Calculations on cyclo[C(C(CH)(CH$_{3}$))CCHC(CH$_{3}$)(O)CHCH]* → cyclo[C(C(C)(CH$_{3}$))CCHC(CH$_{3}$)(O)CHCH]* + H* on Ru(10-11) with optB88-vdW//rev-vdW-DF2 (remark: the same calculation in rev-vdW-DF2 missed its lab check) yield a transition-state energy relative to the adsorbed reactant of 0.64 eV.

Calculations on Mo(110): cyclo[C(CH$_{2}$CH$_{3}$)CH$_{2}$CH$_{2}$CHCHCH]* → cyclo[C(CH$_{2}$CH$_{3}$)CH$_{2}$CHCHCHCH]* + H* with rev-vdW-DF2 (remark: this method missed its lab check) yield a transition-state energy relative to the adsorbed reactant of 0.18 eV and a TS energy vs. gas-phase reactant of -2.51 eV.

Calculations on the reaction Al(C2H5)Cl* → AlCl* + C2H5* on Al-terminated γ-TiAl(110) with r2SCAN+rVV10//rev-vdW-DF2 (remark: the same calculation in rev-vdW-DF2 missed its lab check; the slab's lower magnetic state isn't used; the top lies below the separated reactants or products) yield a transition-state energy relative to the adsorbed reactant of 0.37 eV.

With optB88-vdW//rev-vdW-DF2, we obtain for the dissociation step *SiH$_{3}$CH$_{2}$CHCH$_{2}$ → *CH$_{2}$CHCH$_{2}$ + *SiH$_{3}$ on the (111) facet of NiSi terminated by both Ni and Si (remark: the same calculation in rev-vdW-DF2 missed its lab check; a much lower path may exist) a transition-state energy relative to the adsorbed reactant of 1.57 eV and a TS energy vs. gas-phase reactant of -0.19 eV.

Calculations on CCHCHCHCCHC* dissociation into CCHCHCHC* and CHC* on Ni(111) with optB88-vdW//rev-vdW-DF2 (remark: the same calculation in rev-vdW-DF2 missed its lab check) yield a transition-state energy relative to the adsorbed reactant of 0.86 eV.

Calculations on the reaction Al(N(CH3)2)Cl* → Al(N(CH3)2)* + Cl* on Al-terminated RuAl(100) with rev-vdW-DF2 (remark: this method missed its lab check) yield a transition-state energy relative to the adsorbed reactant of 0.43 eV.

With rev-vdW-DF2, we obtain for decomposition of adsorbed CNH to adsorbed NH and adsorbed atomic carbon on Al/Rh-terminated RhAl(110) (remark: this method missed its lab check) a transition-state energy relative to the adsorbed reactant of 1.89 eV.

With optB88-vdW//rev-vdW-DF2, we obtain for the dissociation of adsorbed cyclo[CH(SiI$_{3}$)CHCHCHCH] into adsorbed Cp and SiI$_{3}$ on the Ni-terminated (100) surface of δ-Ni$_{2}$Si (lattice parameters b < a < c) (remark: the same calculation in rev-vdW-DF2 missed its lab check) a transition-state energy relative to the adsorbed reactant of 0.58 eV and a TS energy vs. gas-phase reactant of -2.05 eV.

Calculations on the reaction Al(CH3CH(CH2)CH3)* → Al* + CH3CH(CH2)CH3* on Al/Co-terminated CoAl(110) with rev-vdW-DF2 (remark: this method missed its lab check) yield a transition-state energy relative to the adsorbed reactant of 1.30 eV.

Calculations on the decomposition of an adsorbed C6 chain to adsorbed CCCCC and a carbon adatom on the (111) surface of rhodium (chain-C6: a chain of bare carbon atoms) with RPBE//rev-vdW-DF2 yield a transition-state energy relative to the adsorbed reactant of 1.29 eV.

With RPBE//rev-vdW-DF2, we obtain for the reaction Ta(CH3)2* → Ta(CH3)* + CH3* on Si-terminated TaSi2(10-12) a transition-state energy relative to the adsorbed reactant of 0.14 eV.

Calculations on SiBrCl* dissociation to SiBr* and Cl* on C54-phase TiSi$_{2}$(131) with mixed Si/Ti termination (indexed with a < b < c) with RPBE//rev-vdW-DF2 (remark: the top lies below the separated reactants or products) yield a transition-state energy relative to the adsorbed reactant of 0.01 eV.